boron phosphide in #136 by r²SCANh → calculated VBM–CBM gap 1.03 eV; vs observed: BP (adamantine, F-43m): band gap = 2.0 eV (300 K)
MoSnO₂ in #12 by MS0 → magnetic moment 0.00 μB/atom
GaAl₂NP₂ in #8 by r2SCAN meta-GGA → electron effective mass m* 0.38 m_e
RbGeSbI6 in P312 by DFT (PBEsol) (remark: without LO-TO splitting) → ω_max(Γ) 165 1/cm
NaLiIn₂Se₄ in #82, in the unit cell of NaLiGa₂Se₄ by DD-RSH-CAM → calculated direct band gap 3.255 eV
NbW2Au3 in P4/mmm by r2SCAN meta-GGA → formation energy 0.30 eV atom⁻¹
RuPt₂ in #164 by DFT-LDA → electronic DOS in a window of about ±0.2 eV centered on the Fermi energy 1.217 states/eV per atom, average v_F 4.269 10⁵ m/s
hexagonal cobalt monosulfide by r2SCAN meta-GGA (remark: without LO-TO splitting) → ω_max(Γ) 326 1/cm
SrAgZnGa in #160 by PET-OMat-S (machine-learned potential) → bulk modulus B_0 40 GPa
ZrNiCu in #107, in the unit cell of TiNiCu by AM05+SOC → electronic DOS in a window of about ±0.2 eV centered on the Fermi energy 0.485 states/eV per atom
YBS₃ in #12, biaxially strained by +2.25% in the (001) plane by HSE06 hybrid DFT → calculated direct band gap 2.478 eV, energy difference ΔE with respect to the unstrained lattice 7.951 meV per atom, average in-plane stress (tensile positive) 3.116 GPa
K₂CdSnO₄ in #82 by QSGW → calculated VBM–CBM gap 4.88 eV
baddeleyite-type TiO2 in P21/c by DFT (PBEsol) → shortest O nearest-neighbour distance 1.866 Å, longest center-to-vertex distance in the O coordination polyhedron 2.185 Å
CaMg3Sb2N6 in P1 by PET-OMat-S (machine-learned potential) → bulk modulus B_0 104 GPa
CoCu₂Sn₂ in #156, under 16 GPa by r²SCAN+rVV10 → electronic DOS in a window of about ±0.2 eV centered on the Fermi energy 0.352 states/eV per atom
mercury(II) oxide in #186 by r2SCAN meta-GGA → density ρ 10.32 g/cm3, average distance from each atom to its closest neighbor 2.220 Å, unit-cell edge length a 3.772 Å, mean distance between the mercury site and the 4 closest atoms 2.264 Å; vs observed: HgO (montroydite, Pnma): density = 11.23 g/cm³ (specific gravity)